DFT results

formula; symmetry; case; functional; remark; result
Pb2CdSnS4; P4mm, No. 99; -; LDA; -; calculated band gap 0.00 eV
Sr2AgCuS2F2; P-4m2; -; PBEsol; -; median energy of the optical transitions 5.603 eV
Mn2CoIn; F-43m, No. 216; -; PBEsol+DMFT; -; "largest lasting moment of a d shell in the paramagnet 3.288 μB; largest instantaneous moment of a d shell 3.505 μB"
Cd2Cu2PAs; P-6m2, No. 187; on the lattice of Ca2Cu2PAs; PBEsol; -; density of states within about 0.2 eV of the Fermi level 0.307 states/eV per atom
KCaClBr2; Cmcm, No. 63; -; r2SCAN; without LO-TO splitting; highest zone-center phonon frequency 243 cm-1
CoPtNi3Al3; P4mm, No. 99; -; MS-PBEl; -; volume 11.9 Å³/atom
MgCu2-type LaAl2; -; -; r2SCAN; -; volume 22.3 Å³/atom
Sr4Bi2O; I4/mmm, No. 139; -; mBEEF; -; calculated smallest direct gap 1.386 eV
Sr3IrO6; Fm-3m, No. 225; -; PBEsol; doubtful; formation energy -2.04 eV/atom
Co6PdPt3Ni4; P1, No. 1; -; r2SCAN; -; "density 12.51 g/cm³; mean distance to the nearest neighbour 2.532 Å; lattice constant a 4.457 Å; lattice constant b 6.788 Å; lattice constant c 6.847 Å; mean distance from the Co site to its 12 nearest neighbours 2.567 Å"
In4Bi; C2/m, No. 12; -; PET-OMAD-S (machine-learned potential); -; volume 26.9 Å³/atom
NiGe; P63/mmc; -; SCAN; -; "density of states within about 0.2 eV of the Fermi level 0.456 states/eV per atom; mean Fermi velocity 7.110 10⁵ m/s"
Pd2Co13; P-1, No. 2; -; HSE06; -; "density of states within about 0.4 eV of the Fermi level 0.293 states/eV per atom; spin polarisation near the Fermi level -24.55 %; largest spin moment on one atom 2.192 μB"
ordered CaTe0.75S0.25; Pm-3m, No. 221; -; PBEsol; -; volume 29.1 Å³/atom
MgAgCd2Te4; Ama2, No. 40; on the lattice of MgAgZn2Te4; PBEsol; -; calculated band gap 0.00 eV
V6Pt7; R-3m, No. 166; -; PBEsol; -; formation energy -0.20 eV/atom
YRu2Hg3; P6/mmm, No. 191; on the lattice of YRu2Zn3; PET-OMat-S (machine-learned potential); -; "shear modulus (Hill average) 86.56 GPa; Young's modulus (Hill average) 237.4 GPa; elastic constant C11 368.6 GPa; elastic constant C12 256.4 GPa; elastic constant C13 254.1 GPa; elastic constant C33 549.4 GPa"
ZnSi5; Cmmm, No. 65; -; r2SCAN+SOC; -; density of states within about 0.2 eV of the Fermi level 0.377 states/eV per atom
Ca2CuGe2; C2/m, No. 12; -1% uniaxial strain along [100]; PBEsol; -; "density of states within about 0.2 eV of the Fermi level 0.320 states/eV per atom; energy relative to the unstrained cell 0.756 meV/atom; uniaxial stress, positive in tension -1.002 GPa"
Ni5AuAgIn5; Cm, No. 8; -; LDA; doubtful: it includes the strain energy of another functional's geometry; formation energy -0.07 eV/atom
Ba2BiO3F; P4/nmm, No. 129; -; LAK; -; calculated smallest direct gap 1.671 eV
CaCdPH; P6_3mc, No. 186; +2% biaxial strain in the (0001) plane; PBEsol; -; "energy relative to the unstrained cell 5.303 meV/atom; mean in-plane stress, positive in tension 2.312 GPa"
Fe2MnPd; Fm-3m, No. 225; at 10 GPa; PBEsol; doubtful; "density of states within about 0.2 eV of the Fermi level 1.643 states/eV per atom; spin polarisation near the Fermi level -13.53 %"
Fe6GaTl; P4/mmm; +0.75% biaxial strain in the (001) plane; PBEsol; -; "density of states within about 0.2 eV of the Fermi level 0.461 states/eV per atom; spin polarisation near the Fermi level -44.16 %; largest spin moment on one atom 2.454 μB; magnetocrystalline anisotropy (positive for an easy axis) 0.052 meV/atom; magnetocrystalline anisotropy per volume (positive for an easy axis) 0.652 MJ/m³; orbital moment of the most magnetic element 0.064 μB"
SrMoNO2; P4/mmm, No. 123; -; r2SCAN; -; volume 12.5 Å³/atom
As2SSe2; C2/m; -; PET-OMAD-S+D3(BJ) (machine-learned potential); -; volume 20.6 Å³/atom
SrAlGeH; P3m1, No. 156; +2% biaxial strain in the (10-10) plane, other dimensions held; r2SCAN; -; mean distance to the nearest neighbour 2.126 Å
Co2Pd2Cu; I4mm, No. 107; -; HSE06; -; "density of states within about 0.2 eV of the Fermi level 0.358 states/eV per atom; spin polarisation near the Fermi level -29.05 %; largest spin moment on one atom 2.269 μB"
Mg2Cd2HgTe5; Cm; -; PET-MAD-S 1.6 (machine-learned potential); -; bulk modulus 37 GPa
Sn2PtS6; P-3m1; -; r2SCAN+rVV10; -; mean electron effective mass 0.45 m_e
BaAl4O7; C2/c, No. 15; -; r2SCAN; -; "lattice constant a 13.19 Å; lattice constant b 9.248 Å; lattice constant c 5.614 Å; density 3.578 g/cm³; mean distance to the nearest neighbour 1.826 Å; β of the conventional cell 104.5 °"
CrPd3; I4/mmm, No. 139; at 7.5 GPa; TM; -; calculated band gap 0.00 eV